First-principles data

When Nb2VMo (Fm-3m) is calculated with BLYP, the calculated band gap is 0.0 eV. When PbAl2ZrO6 (P-3m1) is calculated with HSE, the calculated band gap is 1.9 eV. We ran r²SCAN on Pt2NiCu3 (001) (I41/amd) (t_film = 5.5 Å) and found that its calculated band gap is 0.0 eV. We ran r2SCAN+D3(BJ) on Hf5In3 (110) (P4/mmm) (t_film = 8.7 Å) and found that its calculated band gap is 0.0 eV. We ran HSE on Sc5AuAl4 (P4/mmm) and found that its calculated band gap is 0.0 eV. We ran HISS on Pd3PtSi8 (C2/m) and found that its calculated band gap is 0.0 eV. We ran BEEF-vdW on Ti5VGa6 (001) (Immm) (t_film = 17.5 Å) and found that its calculated band gap is 0.0 eV. When Nb2W2Mo3 (100) (C2/m) (t_film = 14.9 Å) is calculated with HSE, the calculated band gap is 0.0 eV. When Ti2PSe2 (R-3m) is calculated with HSE06+D3(BJ), the calculated band gap is 0.0 eV. In experiments on bulk CaAlSiN3 (orthorhombic, Cmc21), the band gap is 4.91 eV. When CaAlSiN3 (100) (P21) (t_film = 4.9 Å) is calculated with TASK (remark: doubtful: the result may have an error that comes from the set-up or the analysis), the calculated band gap is 2.9 eV. We ran MS-PBEl on Ca2LaY (110) (P4mm) (t_film = 7.9 Å) and found that its calculated band gap is 0.0 eV. When MgHgZnTe3 (010) (Cm) (t_film = 6.7 Å) is calculated with HSEsol, the calculated band gap is 2.3 eV. Experiment gives LaLuO3 (perovskite, Pnma) an optical gap of 5.6 eV. We ran optB88-vdW on LaLuO3 (P-6m2) and found that its calculated band gap is 1.8 eV. We ran GAM on Fe2Pd8Al (C2/m) and found that its calculated band gap is 0.0 eV. When FeCo2Ni (R3m) is calculated with HSE, the calculated band gap is 0.0 eV. When Ta5Mo4Pt (110) (P4/mmm) (t_film = 6.8 Å) is calculated with HSE, the calculated band gap is 0.0 eV. Measurements on RuP4 (P21/c) find a band gap of 0.38 eV (r, CdP4 type, powder, 300 to 500 K, thermal gap, twice the resistivity activation energy, resistivity vs temperature). We ran GW (G0W0 from r2SCAN) on alpha-RuP4 and found that its calculated band gap is 1.1 eV. When V3Mo4 (100) (I4/mmm) (t_film = 6.1 Å) is calculated with GGA-PBEsol, the calculated band gap is 0.0 eV. When Ti5Co (P63/mmc) is calculated with HSE, the calculated band gap is 0.0 eV. When GeSc2Te4 (I-4m2) is calculated with HSEsol, the calculated band gap is 0.8 eV. We ran HSE on LuCuPbSe3 (Cmcm) and found that its calculated band gap is 1.8 eV. When the (001) surface of ZrGa2Al3 (C2/c) (11.7 Å film) is calculated with HSE, the calculated band gap is 0.0 eV. We ran GGA-PBEsol on MnRuP4 (P2/m) and found that its calculated band gap is 0.0 eV. We ran HISS+SOC on a (010) film of IrRh2In3 (about 13 Å thick ({110} on the underlying cubic axes), with Zn for the outermost In) and found that its calculated band gap is 0.0 eV.